Calculated properties

a free-standing (111) film of 2 cation layers cut from polar orthorhombic (Pca21) HfO2, polar axis c, bare
functional: r2SCAN+rVV10
remark: not checked against measurements
parent-crystal ΔE vs. bulk monoclinic (P21/c): 44.8 meV per cation
vacuum level of the positively polarized surface relative to the negatively polarized surface: -0.82 eV

free-standing (001) slab of polar orthorhombic (Pca21) ZrO$_2$ with 6 cation layers, polar axis [001], 2 HF added to each side of the 27 Å² surface cell, positive and negative refer to the as-cut polarization
functional: HSE06 on r2SCAN+rVV10 geometries
remark: not checked against measurements
parent-crystal ΔE vs. bulk monoclinic (P21/c): 62.7 meV per cation